Simulation summary

Formula & Symmetry & Case & measured & Functional & Result \\
\hline
CsLi2Bi & Pmmn & - & - & WC & energy of formation -0.6 eV/atom \\
lithium oxide & Pnma & - & Li2O (Fm-3m): formation enthalpy -596 kJ/mol (298 K) & optB88-vdW & energy of formation -2.0 eV/atom \\
Pb2Sn2SeTe3 & R3m & +1% biaxial strain in the (0001) plane, other dimensions held & - & r²SCAN & lowest optical phonon at the zone centre (negative if imaginary) -36.66 cm⁻¹ \\
SrPtTeO$_{6}$ & P312 & (0001)-plane biaxial strain: -4.5% & - & vdW-DF3-opt1 & volume 14 Å³/atom \\